{"formula": "orthorhombic Ni5Si2(010) surface", "sg": "Cccm, orthorhombic", "case": "t_film = 11.0 Å", "xc": "DFT-LDA", "remark": "doubtful: it includes the strain energy of another functional's geometry", "surface energy [J/m²]": 2.66}
{"formula": "Y3O", "sg": "P6322", "case": "neutral Y vacancy, 24-atom cell", "xc": "r2SCAN meta-GGA", "DOS within ~0.4 eV of EF [states/eV per atom]": 1.084}
{"formula": "rhombohedral AuBa2P(11-20) surface", "sg": "R3m, rhombohedral", "case": "t_film = 6.8 Å", "xc": "HISS+SOC", "calculated minimum vertical band gap [eV]": 1.232}
{"formula": "monoclinic RuTaTi4(010) surface", "sg": "C2/m, monoclinic", "case": "t_film = 4.5 Å", "xc": "optB88-vdW", "workfunction [eV]": 3.86}
{"formula": "monoclinic Ta2NiS6", "sg": "C2/m, monoclinic", "xc": "HSE06+D3(BJ)", "remark": "doubtful", "calculated minimum vertical band gap [eV]": 0.789}
{"formula": "trigonal Al5GaP6", "sg": "P31m, trigonal", "case": "point defect Ge_{P} (site 2 of 3), 1 of 18 replaced", "xc": "MACE-MPA-0 (machine-learned potential)", "substitutional energy [eV]": 1.78}
{"formula": "VMnAl2", "sg": "F-43m", "case": "(110) surface, 8.3 Å film", "xc": "r2SCAN meta-GGA", "remark": "doubtful", "workfunction [eV]": 4.39}
{"formula": "orthorhombic InSnAuSe3(010) surface", "sg": "Cmcm, orthorhombic", "case": "t_film = 13.9 Å", "xc": "HSE06 hybrid DFT", "ionisation energy [eV]": 5.35}
{"formula": "hexagonal InPd2La3Mg3", "sg": "P-62m, hexagonal", "xc": "SevenNet-l3i5 (machine-learned potential)", "formation energy [eV atom⁻¹]": -0.56}
{"formula": "orthorhombic TaTe5", "sg": "Cmcm, orthorhombic", "case": "neutral point defect Ta_{Te} (2-fold site), 36-atom simulation cell", "xc": "optB88-vdW", "DOS within ~0.4 eV of EF [states/eV per atom]": 0.448}
{"formula": "trigonal Al2Cu2Pt(11-20) surface", "sg": "P3m1, trigonal", "case": "t_film = 8.1 Å", "xc": "BLYP", "workfunction [eV]": 4.33}
{"formula": "rhombohedral WTaZr3C5", "sg": "R3m, rhombohedral", "case": "point defect Hf_{Zr} (site 3 of 3), 1 of 12 replaced", "xc": "DFT (PBEsol)", "DOS within ~0.4 eV of EF [states/eV per atom]": 0.231}
{"formula": "tetragonal Co3Fe5", "sg": "I4/mmm, tetragonal", "xc": "r2SCAN meta-GGA", "DOS within ~0.2 eV of EF [states/eV per atom]": 0.278, "spin polarisation near the Fermi level [%]": -4.62, "maximum local spin moment [μ_B]": 2.957}
{"formula": "tetragonal AlNi9Ge2", "sg": "P4/mmm, tetragonal", "case": "neutral point defect Al_{Ge}, 48-atom simulation cell", "xc": "DFT (PBEsol)", "DOS within ~0.4 eV of EF [states/eV per atom]": 0.886, "spin polarisation near the Fermi level [%]": -11.63, "maximum local spin moment [μ_B]": 0.159}
{"formula": "tetragonal NbTi2CN2", "sg": "I4mm, tetragonal", "xc": "WC", "remark": "doubtful: it includes the strain energy of another functional's geometry", "formation energy [eV atom⁻¹]": -1.58}
{"formula": "orthorhombic SnPbS2(100) surface", "sg": "Pmmn, orthorhombic", "case": "t_film = 6.2 Å", "xc": "WC", "remark": "doubtful: it includes the strain energy of another functional's geometry", "surface energy [J/m²]": 0.60}